DFT results

| Compound | Case | Method | Remark | Result |
|---|---|---|---|---|
| reaction Ru(CH2CHCHCH2)(PhEt)* → Ru(CH2CHCHCH2)* + PhEt* on Ru(0001) precovered with 1.3 PhEt per nm² | 1.59 nm² cell, PhEt: ethylbenzene | harmonic transition-state theory on rev-vdW-DF2 | this method missed its lab check on clean surfaces' barriers; an earlier saddle may be higher; may be too fast, as any rise to the separated fragments isn't counted | log10 of the forward rate constant in s⁻¹ at 200 °C 12.5; log10 of the forward rate constant in s⁻¹ at 300 °C 12.6; log10 of the forward rate constant in s⁻¹ at 400 °C 12.7; log10(s_r) at 300 °C, with s_r the reactive sticking coefficient without blocking by the layer 0.0 |
| decomposition of surface-bound Si2H6 to surface-bound SiH3SiH2 and H on Mo(110) with 10.7 coadsorbed Si atoms per nm² | in-plane cell area 1.12 nm² | harmonic transition-state theory on optB88-vdW//rev-vdW-DF2 | the same calculation in rev-vdW-DF2 missed its lab check on clean surfaces' barriers | log10 of the forward rate constant in s⁻¹ at 200 °C 9.9; log10 of the forward rate constant in s⁻¹ at 300 °C 10.2; log10 of the forward rate constant in s⁻¹ at 400 °C 10.5; log10 of the backward rate constant in site⁻¹ s⁻¹ at 300 °C and unit coverages 2.1; log10 of the reactive uptake coefficient per gas-surface collision at T = 300 °C -1.1 |
| reaction Ir(MeCp)(chd)* + O* → Ir(cyclo[CH2CHCHCHCHCH])(MeCp)* + OH* on Ir(111) | chd: 1,3-cyclohexadiene | harmonic transition-state theory on optB88-vdW//rev-vdW-DF2 | the same calculation in rev-vdW-DF2 missed its lab check on barriers | lg(k_f/s⁻¹) at 200 °C, site-normalised, unit coverages 1.2; lg(k_f/s⁻¹) at 300 °C, site-normalised, unit coverages 3.5; lg(k_f/s⁻¹) at 400 °C, site-normalised, unit coverages 5.1; log10 of the backward rate constant in site⁻¹ s⁻¹ at 300 °C and unit coverages -15.6 |
| cyclo[C(C)CCHCHCH]* → CCHCHCHCC* on Rh(211) | - | harmonic transition-state theory on optB88-vdW//rev-vdW-DF2 | the same calculation in rev-vdW-DF2 missed its lab check on barriers | log10 of the forward rate constant in s⁻¹ at 200 °C 5.8; log10 of the forward rate constant in s⁻¹ at 300 °C 7.2; log10 of the forward rate constant in s⁻¹ at 400 °C 8.1; decadic logarithm of the backward rate coefficient in s⁻¹ at 300 °C 2.9 |